methyl-functionalized amorphous SiO2 (model of SiOCH) with 2.8 Si-CH3/nm² and 1.4 OH/nm², reaction O-H* + HfCp(NMe2)3 → O-Hf(NMe2)3* + CpH (HfCp(NMe2)3 = (cyclopentadienyl)tris(dimethylamido)hafnium), 1.45 nm² cell, gas at 10 Pa | transition-state theory on HSE06-D3(BJ)//r2SCAN+rVV10 (remark: r2SCAN+rVV10 missed its lab check on sticking probabilities; one patch of a glass that a learned potential made; the slab may have a lower form; with estimated vibrations) | log10 of the rate constant of the reaction from the adsorbed state in s⁻¹ (250 °C): 1.5